Simulation summary

crystal & space group & functional & stiffness matrix element C13 [GPa] & stiffness matrix element C33 [GPa] & stiffness matrix element C44 [GPa] & Voigt-Reuss-Hill Poisson ratio ν_VRH \\
\hline
LuAg₂ & I4/mmm & DFT-PBEsol & 71.99 & 166.4 & 46.26 & 0.325 \\